trigonal Ti8Al2C3N3 in P-3m1 by MACE-MPA-0 (machine-learned potential) (remark: without LO-TO splitting) → highest-frequency Γ mode without LO–TO splitting 662 1/cm
M-yttrium orthotantalate in C2/c by DFT-PBE → energy relative to the P-4m2 phase -224.4 meV per atom
orthorhombic HfMnSi in Pnma by PET-OMat-S (machine-learned potential) → mean atomic volume 15.1 Å³/atom
monoclinic Co2Al9 in P2_1/c by AM05 → density of states N(E) averaged over approximately E_F ± 0.4 eV 0.277 states/eV per atom
trigonal GaAl2P3 in P3m1, (0001) in-plane biaxial strain of -2.4% by DFT-r2SCAN → lowest optical phonon frequency at Γ (imaginary shown as negative) 86.06 1/cm, ε_∞ (isotropic average) 7.929
rhombohedral As2SeTe2 in R3m by MS2 (remark: doubtful: it includes the strain energy of another functional's geometry) → energy relative to the C2/m phase -32.71 meV per atom
CuPt-ordered GaP0.5As0.5 in R3m, under uniaxial strain of +3% in the [0001] direction by r2SCAN+D3(BJ) → mean atomic volume 21.8 Å³/atom
cubic LaZn in Pm-3m by SevenNet-0 (machine-learned potential) (remark: without LO-TO splitting) → highest-frequency Γ mode without LO–TO splitting 98 1/cm